| Compound | Symmetry | System | observed | Theory | Result |
|---|---|---|---|---|---|
| rhombohedral InAlO3 | R3m, rhombohedral | -1.2% (0001) biaxial strain | - | GGA-PBEsol | VRH shear modulus G 90.60 GPa; Young's modulus E in the Hill approximation 237.5 GPa; c11 326.4 GPa; c12 178.0 GPa; c13 134.7 GPa |
| tetragonal tantalum diarsenide (TaAs2) | I4/mmm, tetragonal | - | - | MACE-MPA-0 (machine-learned potential) | VRH shear modulus G 97.15 GPa; Young's modulus E in the Hill approximation 241.1 GPa; c11 332.7 GPa; c12 160.9 GPa; c13 87.02 GPa; c33 171.9 GPa |
| rock-salt PbTe | Fm-3m | - | shear modulus = 22.6 GPa, Young's modulus = 56 GPa (cubic, polycrystal, 293 K, isotropic average from single-crystal data), C11 = 105.3 GPa (altaite, 298 K), C12 = 7.64 GPa (single crystal, 303.2 K), C44 = 13.43 GPa (single crystal, 303.2 K), Poisson's ratio = 0.28 (300 K, ultrasonic pulse-echo) | GGA-PBEsol | VRH shear modulus G 27.32 GPa; Young's modulus E in the Hill approximation 68.24 GPa; c11 126.3 GPa; c12 4.74 GPa; c44 14.92 GPa; ν (Hill average) 0.249 |
| Li3Cu | Pm-3m | - | - | PET-OMat-S (machine-learned potential) | VRH shear modulus G 7.13 GPa; Young's modulus E in the Hill approximation 19.19 GPa; c11 23.77 GPa; c12 19.15 GPa; c44 14.46 GPa; ν (Hill average) 0.345 |
| tetragonal TiMoN | I4_1md, tetragonal | - | - | MACE-MPA-0 (machine-learned potential) | VRH shear modulus G 92.95 GPa; Young's modulus E in the Hill approximation 246.3 GPa; c11 483.4 GPa; c12 164.0 GPa; c13 189.4 GPa; c33 223.6 GPa |
| YLiGe | P63mc | - | - | PET-OMat-S (machine-learned potential) | VRH shear modulus G 53.01 GPa; Young's modulus E in the Hill approximation 123.8 GPa; c11 134.6 GPa; c12 26.24 GPa; c13 32.11 GPa; c33 109.8 GPa |
| cubic LaSc3As4 | Pm-3m, cubic | - | - | optB88-vdW | VRH shear modulus G 49.18 GPa; Young's modulus E in the Hill approximation 121.6 GPa; highest phonon frequency at q = 0 for the cell used in the calculation 247.9 cm-1; alloy formation enthalpy from the Fm-3m parent compounds ScAs and LaAs 151.7 meV atom⁻¹; ν (Hill average) 0.236; longitudinal sound speed in the polycrystalline material 5.295 km/s |
| bromellite (beryllium oxide) | - | - | shear modulus = 162 GPa (bromellite, isotropic average), Young's modulus = 350 GPa (ceramic, 99.5% BeO), C11 = 460.6 GPa (bromellite, single crystal), C12 = 126.5 GPa (wurtzite, 298 K, ultrasonic), C13 = 88.5 GPa (wurtzite, 298 K, ultrasonic) | GGA-PBEsol | VRH shear modulus G 154.1 GPa; Young's modulus E in the Hill approximation 373.9 GPa; c11 435.9 GPa; c12 125.5 GPa; c13 89.38 GPa |
| tetragonal In2AlPSb2 | I-4m2, tetragonal | - | - | PET-OMat-S (machine-learned potential) | VRH shear modulus G 24.32 GPa; Young's modulus E in the Hill approximation 62.40 GPa; c11 88.18 GPa; c12 20.12 GPa; c13 36.53 GPa; c33 68.71 GPa |
| MgZnAl4O8 | F-43m | - | - | rigid-ion Morse (force field) | VRH shear modulus G 83.64 GPa; Young's modulus E in the Hill approximation 222.6 GPa; highest phonon frequency at q = 0 for the cell used in the calculation 951.4 cm-1; alloy formation enthalpy from the Fd-3m parent compounds MgAl2O4 and ZnAl2O4 0.031 meV atom⁻¹; ν (Hill average) 0.331; longitudinal sound speed in the polycrystalline material 8.946 km/s |
| antifluorite potassium selenide | Fm-3m, cubic | - | - | r²SCAN | VRH shear modulus G 8.58 GPa; Young's modulus E in the Hill approximation 22.15 GPa; c11 30.47 GPa; c12 11.33 GPa; c44 7.97 GPa |
| tetragonal In2PAs | P-4m2, tetragonal | - | - | GGA-PBEsol | VRH shear modulus G 28.52 GPa; Young's modulus E in the Hill approximation 73.90 GPa; c11 104.7 GPa; c12 29.24 GPa; c13 47.59 GPa; c33 83.91 GPa |